Calculated properties

FeMn9O16V2 (C2/m) | r²SCAN | largest spin moment on one atom: 4.490 μB
AgCl6Cs2Gd (Fm-3m) | PBEsol | largest spin moment on one atom: 6.761 μB
Mg4Mn6O13 (I-43m) | PBE+U | largest spin moment on one atom: 3.930 μB
Na2NiInF7 (Imma) | r²SCAN | largest spin moment on one atom: 1.750 μB
FeO3P (R3m) | PBE+U | largest spin moment on one atom: 4.082 μB
Re2S4Cl5 (P1) | TASK | largest spin moment on one atom: 0.928 μB
titanium nickel tin (TiNiSn) (F-43m), lattice parameters set to HfNiSn values | PBEsol | largest spin moment on one atom: 0.000 μB
Mn2NaO6Sc (I-42m) | PBEsol (remark: not the ground state) | largest spin moment on one atom: 2.603 μB
EuTiGe2 (Cmmm) | PBE+U | largest spin moment on one atom: 6.710 μB
CaF7Na2Ni (Ima2) | r²SCAN | largest spin moment on one atom: 0.920 μB
MnO6SnTi2 (R3) | r²SCAN | largest spin moment on one atom: 4.498 μB
O6RuSnSr2 (I4/m) | r2SCAN+rVV10 | largest spin moment on one atom: 1.521 μB